Relaxed structures from a DFT study of O on C's site next to S on C's site in C (Fd-3m)

They can include metastable forms, forms that only their symmetry keeps from distorting, and reference structures, such as a clean host or a free molecule. Many lattices were held, and may come from another functional. Learned potentials proposed many of the starting structures, and made any amorphous part.

A supercell with the defect (94 C, 1 O and 1 S atoms, charge +1, net moment 1 μB), relaxed in r2SCAN:
96
Lattice="-7.1196 3.5598 3.5598 -7.1196 -5.3397 1.7799 0 1.7799 8.8994" pbc="T T T"
C -4.001 -2.213 1.337
C -2.222 -0.449 1.334
C -6.682 -4.902 2.214
C -4.899 -3.11 2.208
C -3.116 -1.326 2.22
C -4.898 0.438 2.236
C -1.34 0.446 2.219
C -7.593 -4.009 3.078
C -5.797 -2.212 3.07
C -7.553 -0.444 3.119
C -4.002 -0.425 3.093
C -5.782 1.328 3.121
C -2.216 1.331 3.123
C -6.729 -3.122 3.925
C -4.889 -1.288 3.936
C -10.228 -3.121 4.025
C -8.423 -1.335 4.035
C -6.671 0.443 4.011
C -3.117 0.443 4.003
C -8.455 2.223 4.008
C -4.895 2.214 4.001
C -4.013 -2.204 4.743
C -11.118 -2.231 4.9
C -7.546 -2.231 4.906
C -2.234 -0.457 4.89
C -9.33 -0.441 4.902
C -5.774 -0.447 4.896
C -7.56 1.335 4.895
C -4.002 1.327 4.892
C -5.784 3.101 4.875
O -5.101 -2.931 5.239
C -8.447 -3.116 5.787
C -10.227 -1.339 5.776
C -6.678 -1.323 5.811
C -4.896 0.441 5.785
C -1.338 0.438 5.783
C -8.454 0.457 5.783
C -6.672 2.225 5.782
C -3.113 2.212 5.773
C -11.115 -0.451 6.641
C -7.554 -3.996 6.674
C -9.338 -2.228 6.671
C -4.017 -0.457 6.676
C -7.573 -0.425 6.67
C -9.332 1.346 6.655
C -5.784 1.335 6.673
C -2.225 1.326 6.672
C -7.552 3.128 6.668
C -5.922 -2.081 6.859
C -12.011 -1.351 7.514
C -10.224 0.441 7.52
C -6.688 -3.109 7.595
C -8.451 -1.336 7.558
C -4.902 -1.319 7.6
C -3.118 0.436 7.562
C -6.678 0.453 7.569
C -8.454 2.231 7.562
C -4.895 2.22 7.562
C -6.65 4.038 7.559
C -12.934 -0.442 8.288
C -11.127 -2.243 8.429
C -9.33 -0.443 8.43
C -7.582 -2.23 8.479
C -5.783 -0.421 8.481
C -7.568 1.339 8.451
C -4.004 1.331 8.452
C -5.793 3.103 8.454
C -10.165 -1.413 9.286
C -8.457 0.444 9.341
C -10.272 2.192 9.348
C -6.688 2.222 9.343
C -3.12 2.214 9.347
C -8.455 -3.135 9.354
C -6.682 -1.332 9.351
C -4.899 0.458 9.354
C -9.331 -2.254 10.231
C -5.787 -2.225 10.233
C -7.57 -0.443 10.228
C -9.325 1.346 10.242
C -5.785 1.343 10.233
C -7.563 3.117 10.236
S -11.133 -0.414 10.286
C -4.004 3.08 10.274
C -8.464 -1.337 11.112
C -6.683 0.453 11.108
C -8.446 2.235 11.128
C -6.687 3.997 11.145
C -12.076 -1.432 11.238
C -10.123 0.505 11.255
C -9.341 3.118 12.017
C -7.566 4.882 12.018
C -12.926 -0.451 12.055
C -9.295 -0.446 12.067
C -11.114 1.361 12.059
C -12.014 0.442 12.921
C -10.228 2.24 12.925

A supercell with the defect (94 C, 1 O and 1 S atoms, charge +1, net moment 1 μB), relaxed in HSE06:
96
Lattice="-7.1196 3.5598 3.5598 -7.1196 -5.3397 1.7799 0 1.7799 8.8994" pbc="T T T"
C -4.001 -2.213 1.337
C -2.222 -0.449 1.334
C -6.682 -4.901 2.214
C -4.899 -3.11 2.208
C -3.116 -1.326 2.22
C -4.897 0.438 2.236
C -1.339 0.446 2.219
C -7.593 -4.009 3.078
C -5.797 -2.212 3.071
C -7.554 -0.444 3.119
C -4.002 -0.425 3.093
C -5.782 1.328 3.121
C -2.216 1.331 3.123
C -6.728 -3.121 3.926
C -4.89 -1.288 3.936
C -10.228 -3.121 4.024
C -8.423 -1.335 4.035
C -6.671 0.443 4.011
C -3.117 0.442 4.003
C -8.455 2.223 4.008
C -4.895 2.214 4.001
C -4.016 -2.207 4.744
C -11.118 -2.231 4.9
C -7.546 -2.231 4.906
C -2.235 -0.458 4.891
C -9.331 -0.441 4.901
C -5.774 -0.447 4.896
C -7.56 1.335 4.895
C -4.002 1.327 4.892
C -5.784 3.101 4.875
O -5.1 -2.931 5.236
C -8.447 -3.116 5.786
C -10.226 -1.339 5.776
C -6.678 -1.322 5.81
C -4.896 0.441 5.785
C -1.338 0.437 5.782
C -8.454 0.458 5.783
C -6.672 2.226 5.782
C -3.113 2.212 5.773
C -11.115 -0.451 6.641
C -7.555 -3.996 6.674
C -9.339 -2.228 6.67
C -4.017 -0.456 6.676
C -7.573 -0.425 6.67
C -9.333 1.346 6.656
C -5.784 1.335 6.673
C -2.225 1.326 6.672
C -7.551 3.128 6.668
C -5.923 -2.08 6.86
C -12.01 -1.351 7.514
C -10.224 0.44 7.519
C -6.69 -3.11 7.597
C -8.451 -1.337 7.557
C -4.901 -1.318 7.601
C -3.118 0.436 7.561
C -6.677 0.452 7.569
C -8.453 2.231 7.562
C -4.895 2.22 7.562
C -6.649 4.039 7.558
C -12.932 -0.439 8.29
C -11.127 -2.243 8.429
C -9.33 -0.443 8.43
C -7.583 -2.23 8.479
C -5.784 -0.421 8.481
C -7.568 1.339 8.451
C -4.005 1.331 8.452
C -5.793 3.103 8.454
C -10.163 -1.415 9.286
C -8.457 0.444 9.34
C -10.273 2.191 9.347
C -6.688 2.222 9.342
C -3.12 2.214 9.347
C -8.455 -3.136 9.354
C -6.682 -1.332 9.351
C -4.898 0.459 9.354
C -9.33 -2.255 10.231
C -5.787 -2.225 10.233
C -7.57 -0.443 10.228
C -9.326 1.346 10.242
C -5.786 1.343 10.233
C -7.563 3.117 10.236
S -11.133 -0.415 10.286
C -4.004 3.079 10.274
C -8.464 -1.337 11.112
C -6.683 0.453 11.107
C -8.446 2.235 11.128
C -6.687 3.997 11.145
C -12.076 -1.433 11.239
C -10.122 0.507 11.255
C -9.341 3.118 12.017
C -7.566 4.882 12.018
C -12.926 -0.451 12.055
C -9.296 -0.447 12.067
C -11.115 1.361 12.059
C -12.013 0.442 12.921
C -10.228 2.241 12.925

A supercell with the defect (94 C, 1 O and 1 S atoms, charge +1, net moment 1 μB), relaxed in PBEsol:
96
Lattice="-7.1196 3.5598 3.5598 -7.1196 -5.3397 1.7799 0 1.7799 8.8994" pbc="T T T"
C -4.001 -2.213 1.338
C -2.222 -0.449 1.334
C -6.682 -4.901 2.214
C -4.899 -3.111 2.208
C -3.116 -1.326 2.22
C -4.898 0.439 2.235
C -1.339 0.446 2.219
C -7.594 -4.01 3.077
C -5.797 -2.212 3.07
C -7.554 -0.444 3.119
C -4.001 -0.424 3.093
C -5.782 1.328 3.121
C -2.215 1.331 3.123
C -6.731 -3.121 3.924
C -4.891 -1.287 3.935
C -10.228 -3.121 4.024
C -8.423 -1.335 4.035
C -6.671 0.442 4.012
C -3.117 0.442 4.003
C -8.455 2.223 4.009
C -4.895 2.214 4.001
C -4.012 -2.203 4.746
C -11.117 -2.231 4.9
C -7.545 -2.232 4.906
C -2.234 -0.458 4.891
C -9.33 -0.441 4.902
C -5.774 -0.447 4.896
C -7.56 1.335 4.895
C -4.002 1.327 4.892
C -5.784 3.101 4.875
O -5.112 -2.921 5.24
C -8.447 -3.116 5.786
C -10.226 -1.339 5.776
C -6.676 -1.324 5.81
C -4.895 0.441 5.785
C -1.338 0.437 5.783
C -8.453 0.457 5.784
C -6.672 2.225 5.782
C -3.112 2.212 5.773
C -11.115 -0.451 6.641
C -7.555 -3.997 6.674
C -9.338 -2.228 6.671
C -4.016 -0.456 6.677
C -7.571 -0.426 6.671
C -9.332 1.346 6.656
C -5.783 1.335 6.674
C -2.225 1.326 6.672
C -7.551 3.128 6.668
C -5.915 -2.088 6.855
C -12.01 -1.351 7.516
C -10.224 0.439 7.522
C -6.687 -3.112 7.595
C -8.45 -1.337 7.557
C -4.899 -1.321 7.599
C -3.118 0.436 7.562
C -6.677 0.452 7.569
C -8.453 2.231 7.562
C -4.895 2.221 7.563
C -6.65 4.037 7.559
C -12.937 -0.443 8.29
C -11.127 -2.242 8.429
C -9.33 -0.444 8.431
C -7.582 -2.229 8.478
C -5.784 -0.422 8.481
C -7.568 1.338 8.451
C -4.004 1.331 8.452
C -5.793 3.103 8.454
C -10.164 -1.414 9.285
C -8.457 0.444 9.34
C -10.272 2.191 9.349
C -6.688 2.222 9.343
C -3.12 2.214 9.347
C -8.455 -3.136 9.353
C -6.682 -1.333 9.351
C -4.898 0.458 9.354
C -9.332 -2.254 10.232
C -5.787 -2.225 10.233
C -7.57 -0.443 10.228
C -9.325 1.346 10.242
C -5.786 1.343 10.232
C -7.563 3.116 10.236
S -11.144 -0.4 10.277
C -4.002 3.081 10.272
C -8.465 -1.337 11.111
C -6.684 0.453 11.107
C -8.446 2.235 11.129
C -6.687 3.996 11.145
C -12.077 -1.432 11.238
C -10.121 0.507 11.256
C -9.341 3.118 12.017
C -7.566 4.882 12.019
C -12.926 -0.452 12.055
C -9.296 -0.448 12.066
C -11.113 1.361 12.06
C -12.013 0.442 12.921
C -10.228 2.241 12.926

A supercell with the defect (94 C, 1 O and 1 S atoms, charge +1, net moment 1 μB), relaxed in RPBE:
96
Lattice="-7.1196 3.5598 3.5598 -7.1196 -5.3397 1.7799 0 1.7799 8.8994" pbc="T T T"
C -4.001 -2.213 1.338
C -2.222 -0.449 1.334
C -6.682 -4.902 2.214
C -4.899 -3.111 2.208
C -3.116 -1.326 2.22
C -4.898 0.439 2.235
C -1.339 0.446 2.219
C -7.594 -4.01 3.077
C -5.797 -2.212 3.071
C -7.554 -0.444 3.119
C -4.001 -0.424 3.093
C -5.782 1.328 3.121
C -2.215 1.331 3.123
C -6.73 -3.122 3.925
C -4.89 -1.287 3.936
C -10.228 -3.121 4.024
C -8.423 -1.335 4.035
C -6.671 0.443 4.012
C -3.116 0.443 4.003
C -8.455 2.223 4.008
C -4.895 2.214 4.001
C -4.008 -2.201 4.745
C -11.117 -2.231 4.9
C -7.546 -2.231 4.906
C -2.233 -0.457 4.89
C -9.33 -0.441 4.902
C -5.774 -0.447 4.896
C -7.56 1.335 4.895
C -4.002 1.327 4.892
C -5.784 3.101 4.875
O -5.111 -2.922 5.246
C -8.447 -3.116 5.786
C -10.226 -1.339 5.776
C -6.677 -1.323 5.81
C -4.895 0.441 5.785
C -1.338 0.438 5.783
C -8.454 0.457 5.784
C -6.672 2.225 5.782
C -3.112 2.211 5.773
C -11.115 -0.451 6.642
C -7.554 -3.997 6.674
C -9.338 -2.228 6.671
C -4.016 -0.457 6.676
C -7.572 -0.426 6.671
C -9.332 1.346 6.656
C -5.784 1.335 6.673
C -2.225 1.326 6.672
C -7.552 3.127 6.668
C -5.918 -2.085 6.858
C -12.01 -1.351 7.516
C -10.223 0.44 7.521
C -6.687 -3.112 7.595
C -8.45 -1.337 7.557
C -4.9 -1.321 7.599
C -3.118 0.436 7.562
C -6.677 0.452 7.569
C -8.453 2.231 7.562
C -4.895 2.22 7.562
C -6.65 4.037 7.558
C -12.938 -0.447 8.29
C -11.127 -2.243 8.429
C -9.33 -0.443 8.43
C -7.582 -2.23 8.478
C -5.784 -0.422 8.481
C -7.568 1.338 8.451
C -4.004 1.331 8.452
C -5.793 3.103 8.453
C -10.164 -1.414 9.285
C -8.457 0.444 9.34
C -10.271 2.192 9.348
C -6.688 2.222 9.342
C -3.12 2.214 9.347
C -8.456 -3.136 9.353
C -6.682 -1.332 9.351
C -4.898 0.458 9.354
C -9.332 -2.254 10.232
C -5.787 -2.225 10.233
C -7.57 -0.443 10.228
C -9.325 1.346 10.242
C -5.786 1.343 10.232
C -7.563 3.117 10.236
S -11.141 -0.404 10.279
C -4.002 3.081 10.272
C -8.465 -1.337 11.111
C -6.684 0.453 11.107
C -8.446 2.235 11.129
C -6.687 3.996 11.145
C -12.077 -1.432 11.238
C -10.121 0.507 11.256
C -9.341 3.118 12.017
C -7.566 4.882 12.018
C -12.926 -0.451 12.055
C -9.296 -0.448 12.066
C -11.114 1.361 12.059
C -12.013 0.442 12.921
C -10.228 2.241 12.926
